Calculated properties

Compound, Space group, Method, Plasma energy [eV], RMS Fermi velocity [×10⁵ m/s], Product of electrical resistivity ρ and carrier mean free path λ [×10⁻¹⁶ Ω m²], Smallest intraband plasma frequency [eV], Maximum Drude plasma frequency [eV], ρ_0λ along the best axis [×10⁻¹⁶ Ω m²]
Li2MgHg4Cd intermetallic, R-3m, r²SCAN, 7.41, 12.2, 11.3, 7.27, 7.47, 11.1
Hf5CoSn3 intermetallic, P63/mcm, r²SCAN, 2.84, 3.03, 20.2, 1.90, 4.12, 10.1